Computed values

GaP (F-43m) with Ge replacing 1.56% of the P atoms (3.9×10²⁰ cm⁻³), periodically doped with neutral impurities, r2SCAN cell parameters from before doping, excluding SOC / TASK on r2SCAN geometries (remark: not checked against measurements; one dopant per cell can't show mixed charge states) / number of delocalised holes introduced per dopant 1
InSb (F-43m) with Sn replacing 3.12% of the Sb atoms (4.5×10²⁰ cm⁻³), periodic impurity array (q = 0), undoped r2SCAN+rVV10 latt. params., w/o SOC / HSE06 on r2SCAN geometries (remark: not checked against measurements) / number of delocalised holes introduced per dopant 1 / calculated band gap E_g of the undoped host 0.317 eV
C-substituted GaP (F-43m, P-site dopant fraction 6.25%, dopant concentration 1.5×10²¹ cm⁻³), periodically doped with neutral impurities, r2SCAN cell parameters from before doping, excluding SOC / TASK on r2SCAN geometries (remark: not checked against measurements) / number of delocalised holes introduced per dopant 1
InSb (F-43m) with C on 6.25% of the Sb sites (9.0×10²⁰ cm⁻³), periodic array of neutral dopants, at the undoped r2SCAN+rVV10 lattice, no spin-orbit coupling / LAK on r2SCAN geometries (remark: not checked against measurements) / number of delocalised holes introduced per dopant 1
ZnSe (F-43m) with P replacing 3.12% of the Se atoms (6.9×10²⁰ cm⁻³), periodically doped with neutral impurities, r2SCAN cell parameters from before doping, excluding SOC / DFT (r2SCAN) (remark: not checked against measurements) / number of delocalised holes introduced per dopant 1
GaAs (F-43m) with Sn replacing 3.12% of the As atoms (6.9×10²⁰ cm⁻³), periodically doped with neutral impurities, r2SCAN cell parameters from before doping, excluding SOC / TASK on r2SCAN geometries (remark: not checked against measurements) / number of delocalised holes introduced per dopant 1
AlSb (F-43m) with Ge replacing 1.56% of the Sb atoms (2.7×10²⁰ cm⁻³), periodic impurity array (q = 0), undoped r2SCAN+rVV10 latt. params., w/o SOC / DFT (r2SCAN) (remark: not checked against measurements) / number of delocalised holes introduced per dopant 1
GaSb (F-43m) with Be on 3.12% of the Ga sites (5.5×10²⁰ cm⁻³), periodic array of neutral dopants, at the undoped r2SCAN+rVV10 lattice, no spin-orbit coupling / LAK on r2SCAN geometries (remark: not checked against measurements) / number of delocalised holes introduced per dopant 1